DFT results

At the HSE06+D3(BJ) level, C16H12N8O2 [P-1] shows a V/N of 10 Å³/atom.
At the GGA-PBEsol level, NiCo2Ge2 [P4/mbm] (at 5 GPa) shows a V/N of 12 Å³/atom.
At the HSE level, the Co-Pt compound CoPt₇ [Fm-3m] (remark: doubtful) shows a V/N of 15 Å³/atom.
At the r²SCAN level, CrV2WN4 [P-6m2] (+1.5% uniaxial strain along [0001]) shows a V/N of 9 Å³/atom.